Formula & Symmetry & Method & Result \\
\hline
SnCa₂F₈ & C2/m & DFT (r2SCAN) & V/N 13.8 Å³ per atom \\
YTeBr & P4/nmm & vdW-DF2 & second-order elastic constant C33 103.2 GPa; second-order elastic constant C44 12.85 GPa; Poisson's ratio (Voigt–Reuss–Hill average) 0.335; polycrystalline longitudinal sound velocity 3.712 km s⁻¹; isotropic aggregate VS 1.849 km s⁻¹; Debye temperature from elastic constants 198.1 K \\
Mn2AlIn3 & Fmmm & PET-OMat-S (machine-learned potential) & B0 73 GPa \\
Zn3Si & Pmm2 & PET-MAD-S 1.6 (machine-learned potential) & heat of formation 0.22 eV/atom \\